Simulation summary

dissociation of adsorbed HI into adsorbed H and I on Mo(110) with 4.5 preadsorbed N(CH3)2 per nm², 1.12 nm² cell | harmonic transition-state theory on RPBE//rev-vdW-DF2 (remark: the layer rearranges into a higher form than its reference, and a lower one may exist; the saddle is mainly another motion than the bond's breaking) | common logarithm of the rate constant of the back reaction in s⁻¹ per site, at 300 °C and unit coverages: -8.0
SiF2I2(ads) → SiFI2(ads) + F(ads) on NiSi(010) (Ni/Si termination, b < a < c) | harmonic transition-state theory on RPBE//rev-vdW-DF2 (remark: the path may rise further; only an estimate, as no saddle converged) | common logarithm of the rate constant of the back reaction in s⁻¹ per site, at 300 °C and unit coverages: 0.5 | log10 γ at 300 °C, γ = reaction probability per gas-surface collision: -11.4
reaction Ru(Me-amd)* → Ru* + Me-amd* on Ru(10-15) precovered with 13.3 O per nm², 1.35 nm² cell, Me-amd: N,N'-dimethylacetamidinate | harmonic transition-state theory on optB88-vdW//rev-vdW-DF2 (remark: the same calculation in rev-vdW-DF2 missed its lab check on clean surfaces' barriers; the layer rearranges into a higher form than its reference, and a lower one may exist; the search may have missed a lower arrangement of the layer; no saddle, and the path may rise further; may be too fast, as any rise to the separated fragments isn't counted) | common logarithm of the rate constant of the back reaction in s⁻¹ per site, at 300 °C and unit coverages: 12.3
HI* + O* → OH* + I* on the aluminum-terminated (100) surface of NiAl | harmonic transition-state theory on optB88-vdW//rev-vdW-DF2 (remark: the same calculation in rev-vdW-DF2 missed its lab check on barriers; probably too high; no saddle, as the path falls straight to the products) | common logarithm of the rate constant of the back reaction in s⁻¹ per site, at 300 °C and unit coverages: -1.5